* CsCl-type LiHg [Pm-3m], (110) surface, 9.2 Å film: r2SCAN average distance from each atom to its closest neighbor 2.822 Å, height difference between the highest and lowest nuclei in the film 7.029 Å, separation of the closest pair of atoms 2.798 Å
* (11-20) WC-type tungsten mononitride surface, thickness t = 10.0 Å: PBE average distance from each atom to its closest neighbor 2.152 Å, height difference between the highest and lowest nuclei in the film 8.462 Å, separation of the closest pair of atoms 2.106 Å